monoclinic ordered Hf0.25Zr0.25Ti0.5S2 (C2/m), freestanding sheet, 1L / HSE06+D3 / theoretical band gap: 1.22 eV
monoclinic YTiCu3Pd3 (Pm) / PBEsol (remark: doubtful: the cell and its end members may not have kept one structure) / energy of mixing from YTiPd6 and YTiCu6 in the Pmm2 structure: -28.79 meV/atom
tetragonal Nb4O5 (P42/nmc), Bi_Nb, 1 of 16 replaced / r2SCAN / density of states within about 0.4 eV of the Fermi level: 0.307 states/eV per atom
monoclinic PbSn3Se4 (Pm) / r2SCAN+rVV10 / lattice constant a: 6.353 Å / lattice constant b: 4.256 Å / lattice constant c: 8.667 Å / density: 6.714 g/cm³ / mean distance to the nearest neighbour: 2.742 Å / mean distance from Se to its nearest neighbour: 2.741 Å
monoclinic PoHgSe2 (C2/m), freestanding sheet, 3 layers thick / LDA / electron affinity: 4.70 eV
RuB2 (Pmmn), Si substituting for Ru, 1 in 8 / HSE06 / substitution energy: 3.44 eV
tetragonal Mg8Bi (I4/mmm), (0 0 1) surface, 8.9 Å thick film / r2SCAN+D3(BJ) / work function: 3.74 eV
Rb2LiCrI6, (10-10) film, about 14 Å thick (on the ordered crystal's own axes), with Br for the outermost I / PBEsol / ionization energy: 5.17 eV